Simulation summary

- Ag7SnSe6 (R3, no. 146): r²SCAN dNN(Ag–Se) 2.64 Å, dNN(Sn–Se) 2.73 Å
- Li4CuNi3O8 (C2/m, no. 12): r2SCAN+U dNN(Cu–O) 1.84 Å, dNN(Ni–O) 1.88 Å, dNN(Li–O) 1.99 Å
- CaScGa2 (Amm2, no. 38): r²SCAN first-neighbor distance r(Ga–Ga) 2.56 Å, dNN(Sc–Ga) 2.96 Å, dNN(Ca–Ga) 3.00 Å
- KTl2YBr6 (R3, no. 146): r2SCAN+rVV10 dNN(Y–Br) 2.78 Å, dNN(K–Br) 3.13 Å, dNN(Tl–Br) 3.27 Å
- NH4CuPO4·H2O (P2_1/c, no. 14): r2SCAN+U+rVV10 dNN(H–O) 0.99 Å, dNN(N–H) 1.03 Å, dNN(P–O) 1.53 Å, dNN(Cu–O) 1.93 Å
- Pd6Pt2Bi (C2/m, no. 12): r²SCAN first-neighbor distance r(Pt–Pt) 2.70 Å, dNN(Pd–Pt) 2.73 Å, first-neighbor distance r(Pd–Pd) 2.78 Å, dNN(Pd–Bi) 2.82 Å
- YbNi3 (R-3m, no. 166): r²SCAN first-neighbor distance r(Ni–Ni) 2.40 Å, dNN(Yb–Ni) 2.83 Å
- RbPb2VCl8 (P2/m): r2SCAN+U+rVV10 dNN(V–Cl) 2.40 Å, dNN(Pb–Cl) 2.80 Å, dNN(Rb–Cl) 3.09 Å
- NbRuGe (Pnma, no. 62): r²SCAN dNN(Ru–Ge) 2.45 Å, dNN(Nb–Ge) 2.74 Å
- SrLa2Co (P-3m1, no. 164): r²SCAN dNN(La–Co) 2.78 Å, first-neighbor distance r(Sr–Sr) 4.13 Å
- lead(II) sulfide (P6_3/mmc, no. 194): r2SCAN+rVV10 dNN(Pb–S) 2.87 Å
- HfRhBi (F-43m, no. 216): r²SCAN dNN(Hf–Rh) 2.76 Å, dNN(Rh–Bi) 2.76 Å
- Sc2SiSe (P4/mmm, no. 123): r²SCAN dNN(Sc–Se) 2.72 Å, dNN(Sc–Si) 2.72 Å
- PbMgNiF6 (P-31c): r2SCAN+U dNN(Mg–F) 1.99 Å, dNN(Ni–F) 2.01 Å, dNN(Pb–F) 2.47 Å
- γ-iron disilicide: r²SCAN dNN(Fe–Si) 2.33 Å
- ScCr4Al8 (I4/mmm, no. 139): r²SCAN first-neighbor distance r(Cr–Cr) 2.58 Å, dNN(Cr–Al) 2.59 Å, dNN(Sc–Al) 3.08 Å
- Mg8RhIn5 (I-4, no. 82): r²SCAN dNN(Mg–Rh) 2.59 Å, dNN(Mg–In) 2.89 Å
- Ca2Cu4ZnGe3 (P-4m2, no. 115): r²SCAN dNN(Cu–Ge) 2.38 Å, dNN(Cu–Zn) 2.45 Å, dNN(Ca–Ge) 3.13 Å
- Cs3WF6 (P4/mnc, no. 128): r2SCAN+U dNN(W–F) 2.08 Å, dNN(Cs–F) 2.86 Å
- MgTiRhIr (F-43m, no. 216): r²SCAN dNN(Mg–Ir) 2.66 Å, dNN(Ti–Rh) 2.66 Å
- CeNi5In (P63/mmc): r²SCAN first-neighbor distance r(Ni–Ni) 2.41 Å, dNN(Ni–In) 2.61 Å, dNN(Ce–Ni) 2.80 Å
- Sc5Mn (C2/m): r²SCAN dNN(Sc–Mn) 2.86 Å, first-neighbor distance r(Sc–Sc) 3.13 Å
- La2AuZn4Ga3 (P-4m2, no. 115): r²SCAN dNN(Zn–Ga) 2.47 Å, dNN(Au–Zn) 2.59 Å, dNN(La–Ga) 3.30 Å
- Y6Ru2Bi (Immm): r²SCAN first-neighbor distance r(Ru–Ru) 2.52 Å, dNN(Y–Ru) 2.71 Å, dNN(Y–Bi) 3.21 Å